* parallel-stacked bilayer MoSe₂ in AbA BcB registry, under a vertical pressure of 8 GPa, sites lettered from the bottom, anions in capitals: HSE06 on r2SCAN+rVV10 geometries (remark: not checked against measurements) computed electronic band gap 1.05 eV
* Y:HfO₂, tetragonal P42/nmc, 6.25% cation-site substitution with 1.56% compensating and 1.56% additional uncompensated O-site vacancies, stress-free, one quasi-random Hf30Y2O62 cell: r²SCAN (remark: not checked against measurements; the tetragonal cell is distorted, and is tetragonal only on average) computed electronic band gap (counting any defect levels) 1.79 eV
* α-PbO₂-structured TiO₂ with 2 In_Ti and 1 Mo_Ti substitutions in 8 formula units, lowest arrangement found, stress-free, space group P1: HSE06 on r2SCAN+rVV10 geometries (remark: not checked against measurements; the α-PbO2-type cell's phonons weren't tested) computed electronic band gap 3.73 eV
* polar o-phase of HfO₂ (Pca2₁), stress-free, uniform polarization reversal through the tetragonal structure: HSE06 on r2SCAN+rVV10 geometries computed electronic band gap (at the transition state) 6.42 eV
* anatase TiO2 with 2 Al for Ti and 2 Sb for Ti in 8 formula units, lowest arrangement found, stress-free, space group C2/m: r2SCAN+rVV10 (remark: not checked against measurements) computed electronic band gap 2.57 eV
* the 180° domain wall on (010) in polar orthorhombic (Pca21) ZrO2, with the tetragonal pattern kept and the polar layers shifted by half a cell: HSE06 on r2SCAN+rVV10 geometries (remark: not checked against measurements) computed electronic band gap (of a single domain, on the supercell's k-mesh) 5.53 eV, computed electronic band gap (with the walls, on the supercell's k-mesh) 5.50 eV, ΔE_v (relative to single domain) 0.05 eV, change in conduction band minimum from the single-domain value 0.02 eV
* antipolar orthorhombic (Pbca) HfO₂ doped with 6.25 cat.% In, charge-compensated by oxygen vacancies on 1.56% of the O sites, stress-free, one quasi-random Hf30In2O63 cell: r²SCAN (remark: not checked against measurements) computed electronic band gap (counting any defect levels) 4.23 eV
* rutile TiO2 with 1 Be for Ti and 2 Sb for Ti in 8 formula units, lowest arrangement found, stress-free, space group P1: HSE06 on r2SCAN+rVV10 geometries (remark: not checked against measurements; the rutile cell is partly reconstructed) computed electronic band gap 3.54 eV
* monoclinic (P21/c) HfO₂ with Al on 12.5% of cation sites and F on 6.25% of anion sites, stress-free, one quasi-random Hf28Al4O60F4 cell: HSE06 on r2SCAN+rVV10 geometries (remark: not checked against measurements) computed electronic band gap (counting any defect levels) 5.89 eV
* rutile TiO₂ with 2 Al_Ti and 1 V_O per 8-f.u. cell, lowest arrangement found, (101) film at 0% biaxial strain, space group Cm: DD-PBE0 on r2SCAN+rVV10 geometries (remark: not checked against measurements) computed electronic band gap 3.78 eV
* Be-doped wurtzite Zn₀.₆₇Mg₀.₃₃O with Be on 8.33% of cation sites, stress-free, one quasi-random Zn28Mg16Be4O48 cell: HSE06 on r2SCAN+rVV10 geometries (remark: this method missed its lab check) computed electronic band gap (counting any defect levels) 3.53 eV
* germanium-doped ZrO₂ in the polar Pca2_1 phase, Ge on 6.25% of cation sites, clamped to the polar phase's (111) plane at -1% biaxial strain, in its own lowest orientation, one quasi-random Zr30Ge2O64 cell: HSE06 on r2SCAN+rVV10 geometries (remark: not checked against measurements) computed electronic band gap (counting any defect levels) 5.45 eV
* Ce-doped monoclinic HfO₂ (P21/c) with 3.12% of cation sites substituted, stress-free, one quasi-random Hf31CeO64 cell: HSE (remark: not checked against measurements) computed electronic band gap (counting any defect levels) 4.20 eV
* antipolar orthorhombic (Pbca) HfO2 with Mg on 6.25% of the cation sites and compensating vacancies on 3.12% of the O sites, stress-free, one quasi-random Hf30Mg2O62 cell: r²SCAN (remark: not checked against measurements) computed electronic band gap (counting any defect levels) 4.55 eV
* HfO₂:(Y,F) in the polar Pca2₁ phase, 6.25% cation-site Y and 3.12% anion-site F, stress-free, one quasi-random Hf30Y2O62F2 cell: r²SCAN (remark: not checked against measurements) computed electronic band gap (counting any defect levels) 4.96 eV
* Ge-doped monoclinic ZrO₂ (P21/c) with 6.25% of cation sites substituted, stress-free, one quasi-random Zr30Ge2O64 cell: HSE06 on r2SCAN+rVV10 geometries (remark: not checked against measurements) computed electronic band gap (counting any defect levels) 5.16 eV
* tetragonal (P42/nmc) HfO2 with La on 12.5% of the cation sites and compensating vacancies on 3.12% of the O sites, with the dopants clustered on neighbouring sites, stress-free, Hf28La4O62 cell: LDA (remark: not checked against measurements; the tetragonal cell is distorted, and is tetragonal only on average) computed electronic band gap (counting any defect levels) 4.00 eV
* Si-doped orthorhombic Pbcn HfO₂ with 6.25% of cation sites doped, clamped to the polar phase's (001) plane at -2% biaxial strain, in its own lowest orientation, one quasi-random Hf30Si2O64 cell: HSE06 on r2SCAN+rVV10 geometries (remark: not checked against measurements) computed electronic band gap (counting any defect levels) 6.22 eV
* α-PbO₂-structured TiO₂ with 1 Ga_Ti and 1 Ta_Ti substitutions in 8 formula units, lowest arrangement found, stress-free, space group P1: HSE06 on r2SCAN+rVV10 geometries (remark: not checked against measurements; the α-PbO2-type cell's phonons weren't tested) computed electronic band gap 4.16 eV
* Mo-doped polar orthorhombic (Pca2_1) HfO₂ with Mo on 6.25% of the cation sites and compensating vacancies on 3.12% of the cation sites, stress-free, one quasi-random Hf29Mo2O64 cell, uniform polarization reversal with oxygen crossing the cation planes, through Pbcm: HSE06 on r2SCAN+rVV10 geometries computed electronic band gap (at the transition state) 2.97 eV
* Hf₀.₅Zr₀.₅O₂:(V,N) in the polar Pca2₁ phase, 12.5% cation-site V and 6.25% anion-site N, stress-free, one quasi-random Hf14Zr14V4O60N4 cell: HSE (remark: not checked against measurements; the polar phase is strongly distorted) computed electronic band gap (counting any defect levels) 3.85 eV
* polar Pca2₁ Hf₀.₅Zr₀.₅O₂ containing Mg on 3.12% of cation sites together with compensating O-site vacancies on 1.56% of O sites, (001) film at -1% biaxial strain, one quasi-random Zr16Hf15MgO63 cell, uniform polarization reversal through the tetragonal structure: HSE06 on r2SCAN+rVV10 geometries computed electronic band gap (at the transition state) 5.62 eV
* antipolar Pbca-HfO₂ with 9.38% of the host cations replaced by silicon, stress-free, one quasi-random Hf29Si3O64 cell: HSE06 on r2SCAN+rVV10 geometries (remark: not checked against measurements) computed electronic band gap (counting any defect levels) 5.55 eV
* Pca21-phase HfO₂ doped with 6.25% La and 6.25% Gd (cation-site basis) and containing 3.12% compensating O vacancies (O-site basis), stress-free, one quasi-random Hf28La2Gd2O62 cell: r2SCAN+rVV10 (remark: not checked against measurements; 4f levels left out) computed electronic band gap (counting any defect levels) 4.34 eV
* wurtzite AlN alloyed with In and Gd at 16.7% and 16.7% of the cation sites, respectively, stress-free, one quasi-random Al32In8Gd8N48 cell: HSE (remark: this method missed its lab check; 4f levels left out) computed electronic band gap (counting any defect levels) 3.33 eV
* polar Pca2₁ ZrO₂ containing Mn on 6.25% of cation sites together with compensating O-site vacancies on 3.12% of O sites, stress-free, one quasi-random Zr30Mn2O62 cell: LDA (remark: not checked against measurements) computed electronic band gap (counting any defect levels) 1.02 eV
* polar orthorhombic (Pca21) ZrO2 with Gd on 6.25% of the cation sites, Sc on 6.25% of the cation sites and compensating vacancies on 3.12% of the O sites, stress-free, one quasi-random Zr28Gd2Sc2O62 cell, uniform polarization reversal with oxygen crossing the cation planes, through Pbcm: HSE06 on r2SCAN+rVV10 geometries (remark: a more distorted form of the stress-free polar phase is lower; 4f levels left out) computed electronic band gap (at the transition state) 4.75 eV
* rutile TiO₂–SiO₂ with (001) superlattice ordering, 3 and 3 cation planes in turn, stress-free, space group Amm2: LDA (remark: not checked against measurements) computed electronic band gap 1.64 eV
* layered hexagonal (held flat) GaN with B on 16.7% of the cation sites, clamped to the wurtzite phase's (0001) plane at +1% biaxial strain, one quasi-random Ga40B8N48 cell: LDA (remark: the same calculation in HSE06 missed its lab check) computed electronic band gap (counting any defect levels) 1.95 eV
* Lu-doped wurtzite AlN with Lu on 33.3% of cation sites, (0001) film at +2% biaxial strain, one quasi-random Al32Lu16N48 cell, uniform polarization reversal through the layered hexagonal structure: HSE06 on r2SCAN+rVV10 geometries computed electronic band gap (at the transition state) 2.53 eV
* layered hexagonal (held flat) AlN with Gd on 16.7% of the cation sites, clamped to the wurtzite phase's (0001) plane at -2% biaxial strain, one quasi-random Al40Gd8N48 cell: HSE06 on r2SCAN+rVV10 geometries (remark: this method missed its lab check; 4f levels left out) computed electronic band gap (counting any defect levels) 3.21 eV
* Sc-doped wurtzite AlN with Sc on 25% of cation sites, (0001) film at +2% biaxial strain, one quasi-random Al36Sc12N48 cell: LDA (remark: the same calculation in HSE06 missed its lab check) computed electronic band gap (counting any defect levels) 2.91 eV